Calculated properties

r2SCAN+rVV10 gives niobium replacing iron (NbFe) in FeGa<sub>3</sub> [P4<sub>2</sub>/mnm, tetragonal] (sublattice concentration 1/8) (remark: doubtful) a total spin moment m<sub>s</sub> of the cell of 1 μ_B and a largest local magnetic moment (spin contribution) of 1.342 μ_B.
HSE12 predicts that rhenium replacing molybdenum (ReMo) in Mo<sub>2</sub>Ga<sub>2</sub>C [P6<sub>3</sub>/mmc, hexagonal] (sublattice concentration 1/16) has an electronic DOS in a window of about ±0.4 eV centered on the Fermi energy of 0.249 states/eV per atom.